Computed values

monoclinic HfSSe (C2/m), two-dimensional structure, 2 layers
functional: r2SCAN+D3(BJ)
conduction-band effective mass: 0.36 mₑ

NaAgRe2O8 (I-4)
functional: DFT (PBEsol)
conduction-band effective mass: 1.38 mₑ

tetragonal Ti2SnSiO8 (I-4m2)
functional: DFT (PBEsol)
remark: doubtful
conduction-band effective mass: 1.09 mₑ

LuScTa2O8 (Cm)
functional: rSCAN
conduction-band effective mass: 1.01 mₑ

Hf2ZrS4Te2 (C2/m), sheet, 2 layers
functional: r2SCAN meta-GGA
conduction-band effective mass: 0.46 mₑ

beta-H2CdO2
functional: PBE+D3(BJ)
conduction-band effective mass: 0.31 mₑ

monoclinic Mg2Zn5CdO8 (Pm)
functional: r2SCAN meta-GGA
conduction-band effective mass: 0.23 mₑ

monoclinic Na4SiGeO6 (Cm)
functional: DFT (PBEsol)
conduction-band effective mass: 0.45 mₑ

tetragonal YScN2 (P4/mmm)
functional: r2SCAN+rVV10
remark: doubtful
conduction-band effective mass: 0.23 mₑ

monoclinic Sb6SSe2Te6 (Cm), two-dimensional structure, 2 layers
functional: PBE+D3(BJ)
conduction-band effective mass: 0.11 mₑ

ε-InSe (P-6m2), two-dimensional structure, 2 layers
functional: PBE+D3(BJ)
conduction-band effective mass: 0.15 mₑ

orthorhombic ZrHfGeSiO8 (Pmmm)
functional: r2SCAN meta-GGA
conduction-band effective mass: 0.37 mₑ

monoclinic BaCdOSe (Pm)
functional: DFT (PBE)
conduction-band effective mass: 0.26 mₑ

GeH (P-3m1)
functional: MS2
conduction-band effective mass: 0.09 mₑ

monoclinic Cu3In2AlO6 (C2/m)
functional: DFT (PBEsol)
conduction-band effective mass: 0.53 mₑ

triclinic TiGe3N4O2 (P1)
functional: AM05
remark: doubtful
conduction-band effective mass: 3.71 mₑ

cubic Mg3ZnTe4 (P-43m)
functional: RPBE
conduction-band effective mass: 0.17 mₑ

monoclinic Al4As2PSb (Pm)
functional: DFT (PBE)
remark: doubtful
conduction-band effective mass: 0.16 mₑ

monoclinic Ga4TeSeS2 (Cm), two-dimensional structure, 2 layers
functional: DFT-LDA
conduction-band effective mass: 0.17 mₑ

rhombohedral Ca2MgP2O8 (R-3m)
functional: revTPSS
conduction-band effective mass: 0.45 mₑ

2H-MoTe2 (P63/mmc), sheet, 2 layers
functional: rev-vdW-DF2
conduction-band effective mass: 0.54 mₑ

tetragonal LaSi2NbO8 (I-4m2)
functional: DFT (PBEsol)
remark: doubtful
conduction-band effective mass: 3.29 mₑ

SnGeSi10 (Pm)
functional: WC
remark: doubtful: the gap is so narrow that the bands may be inverted
conduction-band effective mass: 0.26 mₑ

LaYAg2W4O16 (C2)
functional: DFT (PBE)
remark: doubtful
conduction-band effective mass: 1.37 mₑ

1T-HfS2, two-dimensional structure, 3 layers
functional: rVV10
conduction-band effective mass: 0.47 mₑ

tetragonal ScZr2TaO8 (I-4)
functional: DFT (PBE)
remark: doubtful
conduction-band effective mass: 1.68 mₑ

monoclinic SnGe2N4 (Pm)
functional: DFT (PBEsol)
conduction-band effective mass: 0.19 mₑ

rhombohedral InAlO3 (R3c)
functional: r2SCAN meta-GGA
conduction-band effective mass: 0.31 mₑ

BaSrTi2O6 (Fm-3m)
functional: r2SCAN meta-GGA
conduction-band effective mass: 0.61 mₑ

orthorhombic Cd4HgTe5 (Imm2)
functional: DFT (PBEsol)
remark: doubtful: the gap is so narrow that the bands may be inverted
conduction-band effective mass: 0.03 mₑ

Cs5AgS3 (P-62m)
functional: PBEsol+D3
conduction-band effective mass: 0.35 mₑ

monoclinic Ga4Se3S (Cm), two-dimensional structure, 1 layer
functional: r2SCAN+D3(BJ)
conduction-band effective mass: 0.28 mₑ